Calculated properties

With GW (G0W0@PBE), we obtain for rhombohedral potassium metaniobate in R3m, No. 160 (ε_[11-20] = -0.8%, uniaxial) a theoretical band-gap energy of 3.63 eV.
Calculations on NbScBa2O6 in P4/mmm, No. 123 with HSEsol yield a theoretical band-gap energy of 1.62 eV.